Computed values

| Compound | Case | Method | Remark | Result |
|---|---|---|---|---|
| clean Cu(111) | reaction Ru(tmm)(CO)3 → Ru(tmm)(CO)2* + CO* (Ru(tmm)(CO)3 = tricarbonyl(trimethylenemethane)ruthenium) at a full inhibitor layer of 2,2,6,6-tetramethyl-3,5-heptanedione (enol) (bound by Hthd → C11H19O2* + ½ H2; 1.3 per nm²), supercell area 1.48 nm², p_gas = 10 Pa | transition-state theory on optB88-vdW//r2SCAN+rVV10 | not checked against measurements; from a constrained structure, not a true saddle; the inhibitors move aside, over an unknown barrier; the product can fall back, so it assumes a further step that takes 1 s; the top may be a constrained point on the way into the layer; with estimated vibrations | log10 of the site-normalized net reaction rate in s⁻¹ at 150 °C, with competing channels neglected -7.9; log10 of the site-normalized net reaction rate in s⁻¹ at 250 °C, with competing channels neglected -8.9; log10 of the site-normalized net reaction rate in s⁻¹ at 350 °C, with competing channels neglected -9.6 |
| gas-phase reaction Ru(EtCp)Et(CO)2 + SiH4 → Ru(EtCp)H(CO)2 + SiH3Et | - | ωB97M(2)//PBE0-D3(BJ) | not checked against measurements | enthalpy of reaction at 298 K -56.5 kJ/mol |
| 2×1 dimer-reconstructed (100) face of Si0.5Ge0.5, with one Cl bonded to each dimer atom, once it has adsorbed 0.8 × 10¹⁴ O cm⁻² | removal of one surface atom as GeO(g), 1.23 nm² slab cell | RPBE//r2SCAN+rVV10 | not checked against measurements; a rebuilt layer, which a real surface needn't reach; an upper bound; one random arrangement of the alloy | lowest removal energy found among the sites, with any ligands supplied by the surface 4.11 eV |
| Ga0.75Sc0.25N (wurtzite), Al content 8.33% of cation sites | stress-free, Ga32Sc12Al4N48 SQS supercell, one configuration, monodomain | r2SCAN+rVV10 | not checked against measurements | piezoelectric coefficient e33 1.60 C/m2; piezoelectric coefficient e31 -0.55 C/m2; piezoelectric coefficient e15 -0.27 C/m2; piezoelectric stress constant e31,f of a clamped thin film -1.28 C/m2 |